Calculated properties

r2SCAN gives orthorhombic Ca₆AgAl₂ (space group Immm) a magnetic polarization J of 0.004 T and a spin polarisation at the Fermi level of 3 %.
r2SCAN predicts that orthorhombic BaSrAl₄ (space group Imm2) has a CIE L* of 82, a CIELAB red-green coordinate a* of -1, a b* value of -2 and a CIELAB chroma C* of 2.
r2SCAN predicts that hexagonal ThCoSn (space group P6̄2m) has an average QTAIM charge of Th of 1.45 e, an average QTAIM charge of Co of -0.95 e and an average QTAIM charge of Sn of -0.51 e.
r2SCAN predicts that tetragonal MoPd₁₂Al₃ (space group P4/mmm) has a Mo 4d PDOS at EF (states/eV/Mo atom) of 1.51, a Pd 4d PDOS at EF (states/eV/Pd atom) of 0.46 and an Al 3p PDOS at EF (states/eV/Al atom) of 0.17.
r²SCAN+U predicts that monoclinic NaFeMo₂O₈ (space group C2/c) has a closest Mo–O contact distance of 1.72 Å, a closest Fe–O contact distance of 1.98 Å and a closest Na–O contact distance of 2.38 Å.
r²SCAN+rVV10 predicts that tetragonal Cs₃Pb₂I₂Br₅ (space group I4/mmm) has an ab-plane hole mass of 0.24 mₑ.
r2SCAN gives tetragonal La₃ZnGa₂ (space group P4/mmm) a reflectance at 450 nm of 62 %, a reflectance at 550 nm of 63 %, a reflectance at 633 nm of 56 % and a reflectance at 650 nm of 57 %.
r2SCAN predicts that orthorhombic CeCoAl₄ (space group Pmma) has a zz component of the Co electric-field-gradient tensor in its principal axis system of -0.98 ×10²¹ V/m², a Co quadrupolar asymmetry parameter ηQ of 0.09, a Co NQCC (absolute value) of 9.97 MHz and a Co NQR frequency ν_NQR (highest line) of 2.13 MHz.
r²SCAN+U predicts that monoclinic Cs₂Cu₃VF₁₂ (space group Cm) has a F 2p electron count per atom (filled states) of 5.7 and a normalized first moment of the occupied F 2p projected density of states about the VBM of -3.96 eV.
r2SCAN gives trigonal Ag₆PdF₈ (space group P3̄1m) an ab-plane hole mass of 20 mₑ and a c-axis hole effective mass of 16 mₑ.
r²SCAN+rVV10 predicts that B1 LaP has a CIE L* of 63, a CIELAB red-green coordinate a* of 3, a b* value of 2 and a CIELAB chroma C* of 3.
r2SCAN predicts that orthorhombic SrPdIn₂ (space group Cmcm) has an Im ε_inter at ħω = 0.5 eV of 37, an Im ε_inter at ħω = 0.75 eV of 32, an Im ε_inter at ħω = 1 eV of 32, an Im ε_inter at ħω = 1.25 eV of 28, an Im ε_inter at ħω = 1.5 eV of 18 and an Im ε_inter at ħω = 2 eV of 14.
r2SCAN predicts that cubic ScMgIrZn (space group F4̄3m) has an abs. cross section per particle volume (small sphere in water, 400–700 nm) of 18 μm²/μm³ and an abs. cross section per particle volume (small sphere in water, 700–1350 nm) of 6.5 μm²/μm³.
r2SCAN predicts that trigonal ScZr₃C₂S₂ (space group P3m1) has an Im ε_inter at ħω = 3 eV of 9.3 and an Im ε_inter at ħω = 5 eV of 7.9.
r2SCAN gives tetragonal NbNiIn (space group I4mm) an enthalpy of formation of -0.12 eV/atom.
r2SCAN predicts that cubic IrCu₇ (space group Fm3̄m) has a mean atomic volume of 11.9 A^3/atom.
r2SCAN gives tetragonal Pt₁₂CuZn₃ (space group P4/mmm) an avg. Bader vol. (Pt) of 16.4 Å^3, an avg. Bader vol. (Cu) of 9.9 Å^3 and an avg. Bader vol. (Zn) of 9.7 Å^3.
r2SCAN gives PtSnTe (space group Pca21) a 44 component of the elastic stiffness tensor in Voigt notation of 49.7 GPa, a 55 component of the elastic stiffness tensor in Voigt notation of 54.2 GPa and a 66 component of the elastic stiffness tensor in Voigt notation of 49.6 GPa.
r²SCAN+rVV10 predicts that triclinic Tb₁₀B₂Br₁₅ (space group P1̄) has a real part of the dielectric constant at a wavelength of 633 nm of 5.5 and an Im(ε) at 633 nm of 3.9.
r²SCAN+rVV10 gives rhombohedral ScInSe₂ (space group R3m) a bulk modulus −V(∂P/∂V) of 45.8 GPa.
r²SCAN+U predicts that monoclinic Yb₂CuWO₆ (space group C2/m) has a magnetic moment per atom of 0.10 Bohr magnetons per atom.
r²SCAN+U+rVV10 gives monoclinic TlMnInCl₄ (space group P2₁/m) a mean atomic volume of 28.6 A^3/atom.
r2SCAN predicts that monoclinic Eu₂Sn₃O₈ (space group C2/m) has an enthalpy of formation of -2.31 eV/atom.
r2SCAN gives monoclinic Na₄AlSbO₆ (space group C2) a zz component of the Al electric-field-gradient tensor in its principal axis system of 0.41 ×10²¹ V/m², an Al quadrupolar asymmetry parameter ηQ of 0.46, an Al NQCC (absolute value) of 1.46 MHz, an Al NQR frequency ν_NQR (highest line) of 0.422 MHz, a zz component of the Sb electric-field-gradient tensor in its principal axis system of 2.74 ×10²¹ V/m² and a Sb quadrupolar asymmetry parameter ηQ of 0.43.
HSE06 predicts that BaCoPuO5 (space group C2/c) has a theoretical min. direct gap of 2.19 eV.
r²SCAN+rVV10 gives triclinic C₁₅H₁₉AuClN₃O (space group P1̄) a theoretical energy band gap of 4.00 eV.
r2SCAN predicts that monoclinic NbPd₂Au (space group Pm) has a closest Nb–Pd contact distance of 2.70 Å, a closest Pd–Au contact distance of 2.73 Å and a closest Nb–Au contact distance of 2.74 Å.
r2SCAN gives orthorhombic Ca₃Al₂P₄ (space group Pnnm) a 44 component of the elastic stiffness tensor in Voigt notation of 57.0 GPa, a 55 component of the elastic stiffness tensor in Voigt notation of 46.4 GPa and a 66 component of the elastic stiffness tensor in Voigt notation of 34.6 GPa.
HSE06 predicts that rhombohedral Rb₃TaTeSe₃ (space group R3m) has a theoretical energy band gap of 2.87 eV.
r²SCAN+rVV10 gives monoclinic Ba₅P₅I₃ (space group C2/m) a reflectance at 450 nm of 25 %, a reflectance at 550 nm of 20 %, a reflectance at 633 nm of 21 % and a reflectance at 650 nm of 20 %.
r²SCAN+U predicts that cubic KHg₂UCl₆ (space group Fm3̄m) has a me* (DOS) of 11 mₑ, an effective density of states at the conduction band edge at 300 K of 9.3e+20 cm⁻³, an energy distance to the next-lowest conduction band with the same spin orientation of 0.00 eV, a ΔE from CBM to opposite-spin CBM of 0.48 eV, an effective mass of holes of 4.3 mₑ and a hole DOS mass mdh of 11 mₑ.
r2SCAN predicts that double perovskite Na₂LiAlH₆ has an energy above hull (E_hull) of 0.0 meV/atom, an atomization energy per atom of 2.44 eV/atom and a mass density of 1.47 g/cc. When it is measured, the density is 1.405 g/cm³.